Relaxed structures from a DFT study of C on Ge's site next to a vacancy of Ge in Ge (Fd-3m); at the measured lattice

They can include metastable forms, forms that only their symmetry keeps from distorting, and reference structures, such as a clean host or a free molecule. Many lattices were held, and may come from another functional. Learned potentials proposed many of the starting structures, and made any amorphous part.

A supercell with the defect (1 C and 214 Ge atoms, charge -1, net moment 3 μB), relaxed in HSE06:
215
Lattice="-16.9712 0.0001 0 -0.0001 16.9732 0 0 0 -16.9735" pbc="T T T"
Ge -16.271 0.702 -16.264
Ge -10.606 0.699 -16.267
Ge -4.946 0.708 -16.26
Ge -13.443 3.539 -16.27
Ge -2.12 3.548 -16.268
Ge -7.755 3.56 -16.271
Ge -16.291 6.392 -16.269
Ge -10.601 6.37 -16.265
Ge -4.842 6.462 -16.307
Ge -13.447 9.191 -16.267
Ge -7.771 9.195 -16.262
Ge -16.357 11.915 -16.289
Ge -10.61 12.018 -16.261
Ge -13.465 14.826 -16.265
Ge -7.774 14.843 -16.264
Ge -2.124 14.842 -16.263
Ge -4.811 11.881 -16.001
Ge -0.851 7.965 -15.132
Ge -12.022 2.126 -14.854
Ge -6.36 2.131 -14.853
Ge -0.711 2.126 -14.856
Ge -14.861 4.964 -14.86
Ge -9.148 4.994 -14.853
Ge -3.526 4.983 -14.862
Ge -12.022 7.785 -14.857
Ge -6.253 7.879 -14.872
Ge -14.866 10.608 -14.851
Ge -0.804 13.331 -14.867
Ge -12.029 13.434 -14.852
Ge -9.188 10.613 -14.849
Ge -6.355 13.428 -14.834
Ge -14.893 16.226 -14.85
Ge -9.188 16.263 -14.845
Ge -3.539 16.26 -14.848
C -3.854 10.929 -14.534
Ge -4.809 9.461 -13.578
Ge -2.387 11.881 -13.577
Ge -7.704 6.436 -13.455
Ge -2.081 6.463 -13.546
Ge -16.342 9.166 -13.523
Ge -16.334 14.777 -13.45
Ge -13.457 0.693 -13.444
Ge -7.78 0.716 -13.438
Ge -2.127 0.708 -13.441
Ge -16.271 3.545 -13.443
Ge -10.593 3.557 -13.445
Ge -4.939 3.552 -13.448
Ge -13.444 6.371 -13.443
Ge -10.609 9.198 -13.441
Ge -13.444 12.02 -13.439
Ge -7.789 12.035 -13.423
Ge -10.616 14.853 -13.438
Ge -4.966 14.86 -13.422
Ge -0.721 5.001 -12.071
Ge -14.889 7.792 -12.06
Ge -3.515 7.879 -12.135
Ge -0.804 10.59 -12.127
Ge -14.857 2.123 -12.028
Ge -9.193 2.131 -12.024
Ge -3.534 2.13 -12.027
Ge -12.022 4.957 -12.028
Ge -6.352 4.968 -12.035
Ge -9.183 7.787 -12.032
Ge -12.028 10.608 -12.027
Ge -6.355 10.626 -12.032
Ge -14.863 13.428 -12.03
Ge -9.205 13.446 -12.014
Ge -3.554 13.428 -12.032
Ge -12.03 16.268 -12.023
Ge -6.373 16.279 -12.014
Ge -0.714 16.258 -12.031
Ge -4.932 6.436 -10.683
Ge -16.335 12.007 -10.677
Ge -16.268 0.704 -10.614
Ge -10.613 0.712 -10.61
Ge -4.949 0.716 -10.607
Ge -13.438 3.537 -10.617
Ge -7.775 3.547 -10.612
Ge -2.117 3.56 -10.632
Ge -16.268 6.368 -10.619
Ge -10.604 6.368 -10.616
Ge -13.457 9.195 -10.625
Ge -7.773 9.196 -10.614
Ge -2.126 9.195 -10.616
Ge -10.616 12.022 -10.606
Ge -4.965 12.036 -10.598
Ge -13.447 14.849 -10.609
Ge -2.124 14.843 -10.613
Ge -7.783 14.855 -10.603
Ge -12.027 2.126 -9.196
Ge -6.363 2.131 -9.193
Ge -0.712 2.125 -9.204
Ge -14.851 4.951 -9.203
Ge -9.19 4.958 -9.197
Ge -3.535 4.994 -9.239
Ge -12.023 7.782 -9.203
Ge -6.355 7.787 -9.203
Ge -0.708 7.783 -9.201
Ge -14.892 10.61 -9.231
Ge -9.188 10.614 -9.199
Ge -3.538 10.613 -9.199
Ge -12.03 13.436 -9.192
Ge -6.373 13.446 -9.182
Ge -0.713 13.43 -9.201
Ge -14.858 16.264 -9.195
Ge -9.198 16.272 -9.189
Ge -3.543 16.263 -9.199
Ge -13.439 0.701 -7.781
Ge -7.777 0.712 -7.773
Ge -2.121 0.699 -7.78
Ge -16.265 3.531 -7.786
Ge -10.602 3.537 -7.785
Ge -4.942 3.557 -7.794
Ge -13.434 6.364 -7.788
Ge -7.771 6.368 -7.782
Ge -2.123 6.37 -7.786
Ge -16.273 9.194 -7.781
Ge -10.606 9.2 -7.781
Ge -4.946 9.198 -7.778
Ge -13.457 12.014 -7.789
Ge -7.781 12.022 -7.77
Ge -2.127 12.018 -7.776
Ge -16.268 14.843 -7.779
Ge -10.613 14.849 -7.774
Ge -4.95 14.853 -7.77
Ge -14.852 2.115 -6.368
Ge -9.191 2.126 -6.36
Ge -3.534 2.125 -6.364
Ge -0.707 4.948 -6.374
Ge -12.016 4.95 -6.37
Ge -6.359 4.957 -6.364
Ge -14.848 7.779 -6.373
Ge -9.183 7.782 -6.363
Ge -3.53 7.785 -6.364
Ge -12.026 10.607 -6.36
Ge -6.36 10.608 -6.358
Ge -0.712 10.605 -6.361
Ge -14.856 13.431 -6.36
Ge -9.195 13.436 -6.356
Ge -3.535 13.435 -6.357
Ge -12.026 16.263 -6.36
Ge -6.364 16.268 -6.356
Ge -0.713 16.252 -6.358
Ge -16.266 0.698 -4.951
Ge -13.433 3.529 -4.954
Ge -16.259 6.359 -4.959
Ge -10.599 6.364 -4.952
Ge -10.605 0.701 -4.947
Ge -4.943 0.693 -4.929
Ge -7.77 3.537 -4.948
Ge -2.118 3.539 -4.943
Ge -4.945 6.371 -4.942
Ge -13.443 9.188 -4.943
Ge -7.761 9.195 -4.929
Ge -2.121 9.191 -4.939
Ge -16.275 12.014 -4.935
Ge -10.597 12.014 -4.929
Ge -4.948 12.02 -4.942
Ge -13.438 14.843 -4.948
Ge -7.778 14.849 -4.939
Ge -2.122 14.826 -4.921
Ge -12.018 2.115 -3.534
Ge -6.36 2.123 -3.529
Ge -0.707 2.113 -3.538
Ge -14.845 4.946 -3.54
Ge -9.184 4.951 -3.534
Ge -3.528 4.963 -3.525
Ge -12.013 7.779 -3.538
Ge -6.327 7.792 -3.497
Ge -0.694 7.762 -3.539
Ge -14.869 10.593 -3.517
Ge -9.155 10.61 -3.494
Ge -3.537 10.608 -3.519
Ge -12.026 13.431 -3.529
Ge -6.357 13.428 -3.522
Ge -0.728 13.388 -3.482
Ge -3.537 16.226 -3.493
Ge -14.852 16.257 -3.534
Ge -9.192 16.264 -3.528
Ge -13.435 0.698 -2.12
Ge -7.773 0.704 -2.117
Ge -2.123 0.702 -2.115
Ge -16.261 3.527 -2.125
Ge -10.601 3.531 -2.121
Ge -4.945 3.545 -2.115
Ge -13.427 6.359 -2.127
Ge -7.768 6.368 -2.118
Ge -2.119 6.391 -2.095
Ge -16.299 9.179 -2.087
Ge -10.605 9.194 -2.113
Ge -13.451 12.013 -2.11
Ge -7.709 12.006 -2.05
Ge -16.272 14.836 -2.113
Ge -10.607 14.843 -2.118
Ge -4.937 14.776 -2.052
Ge -4.864 9.165 -2.044
Ge -2.099 11.915 -2.027
Ge -14.848 2.113 -0.708
Ge -9.182 2.125 -0.703
Ge -3.531 2.126 -0.703
Ge -12.013 4.948 -0.707
Ge -6.316 5.001 -0.693
Ge -0.692 4.952 -0.722
Ge -14.847 7.762 -0.721
Ge -9.186 7.783 -0.706
Ge -12.025 10.605 -0.702
Ge -14.904 13.388 -0.687
Ge -9.186 13.43 -0.701
Ge -12.028 16.252 -0.701
Ge -6.356 16.258 -0.7
Ge -0.71 16.26 -0.704
Ge -3.256 7.964 -0.564
Ge -6.26 10.59 -0.61
Ge -3.521 13.331 -0.61
Ge -0.883 10.31 -0.53
